Simulation summary

r2SCAN+rVV10 predicts that Rb2(NO2)I in Cm has a magnetization M of 0.0 μ_B/atom. r2SCAN meta-GGA predicts that SbAsF6 in Fdd2 has a magnetization M of 0.0 μ_B/atom. optB86b-vdW gives InC2N3 in Ama2 a magnetization M of 0.0 μ_B/atom. rev-vdW-DF2 predicts that SbI in C2/m has a magnetization M of 0.0 μ_B/atom. r2SCAN+rVV10 gives CsCuMgS2 in I-4m2 a magnetization M of 0.0 μ_B/atom. r2SCAN meta-GGA predicts that PaIrPt2 in P4/mmm has a magnetization M of 0.0 μ_B/atom. r2SCAN meta-GGA predicts that Mo2CoGa2B2 in Cmmm (remark: the magnetic order is undecided) has a magnetization M of 0.1 μ_B/atom. optB86b-vdW predicts that Bi2InS4Cl in C2/m has a magnetization M of 0.0 μ_B/atom. r2SCAN meta-GGA predicts that LaCoN in P42/mmc has a magnetization M of 0.0 μ_B/atom. r2SCAN meta-GGA predicts that BaZn4 in I4/mmm has a magnetization M of 0.0 μ_B/atom. HSE06 hybrid DFT predicts that MgCN2 in P63/mmc has a magnetization M of 0.0 μ_B/atom. r2SCAN+rVV10 gives MoSb4 in P4/mcc a magnetization M of 0.0 μ_B/atom. r2SCAN meta-GGA gives ZrPdAl in P-62m a magnetization M of 0.0 μ_B/atom. DFT (PBEsol) predicts that ThNiCH in Pmmm has a magnetization M of 0.0 μ_B/atom. DFT (PBE) predicts that KPt2 in Fd-3m has a magnetization M of 0.0 μ_B/atom. r2SCAN meta-GGA predicts that Ti2MoGe2 in P4/mbm has a magnetization M of 0.0 μ_B/atom. r2SCAN meta-GGA gives InGa5 in I-4m2 a magnetization M of 0.0 μ_B/atom. r2SCAN meta-GGA gives Ta4NiSi in P4/mcc a magnetization M of 0.0 μ_B/atom. r2SCAN+rVV10 gives HgIn2Se2 in P-6m2 a magnetization M of 0.0 μ_B/atom. r2SCAN meta-GGA gives Li2CuAl3 in P63/mmc a magnetization M of 0.0 μ_B/atom. r2SCAN+rVV10 predicts that KVMoO6 in Pnma has a magnetization M of 0.0 μ_B/atom. DFT (PBEsol) predicts that Rh2Al3P in P-4m2 has a magnetization M of 0.0 μ_B/atom. r2SCAN meta-GGA predicts that Rb2ScReO6 in Fm-3m has a magnetization M of 0.0 μ_B/atom. r2SCAN meta-GGA predicts that LuCu in Pm-3m has a magnetization M of 0.0 μ_B/atom.